Simulation summary

Calculations on the (110) surface of MgCu (space group Pm-3m) with r2SCAN meta-GGA yield a work function of 4.02 eV.
Calculations on ordered Sn0.5Si0.5O2 (space group Cmcm, orthorhombic) with r²SCAN+rVV10 yield a calculated least direct gap of 2.78 eV.
With PBEsol+DMFT at 600 K, paramagnetic, we obtain for KBaNbMoO6 (space group Fddd, orthorhombic) (double counting: following, bands: pbesol, kelvin: 600) a paramagnet's gap by DMFT of 0.0 eV, a mass enhancement by DMFT of 2.04, an electronic heat capacity coefficient γ by DMFT, per formula unit of 29.7 mJ/(mol K²), a paramagnet's largest lasting local moment along one axis by DMFT of 0.86 μB and a largest instantaneous local moment along one axis by DMFT of 1.85 μB.
With HSE06 hybrid DFT, we obtain for α-B2O3 (space group P3121, trigonal) a calculated least direct gap of 8.71 eV.
Calculations on Cu3Zn2O5 (space group P-4m2) with r2SCAN meta-GGA yield a formation energy of -1.08 eV per atom.
With r2SCAN meta-GGA, we obtain for Nb5Ge3 (space group I4/mcm) a mass that the first step takes up as H2 of 0.15 %.
With r2SCAN meta-GGA, we obtain for W2RuSi3 (space group Pma2) a density of 11.32 g/cm³, an energy above competing phases of 83 meV/atom, a cohesive energy of 6.33 eV/atom and a states at Fermi level of 0.27 per eV per atom.
Calculations on Ca4SnO5 (space group P2/m, monoclinic) with r2SCAN meta-GGA yield a density of 4.07 g/cm³, an energy above competing phases of 81 meV/atom, a cohesive energy of 5.39 eV/atom and a states at Fermi level of 0.02 per eV per atom.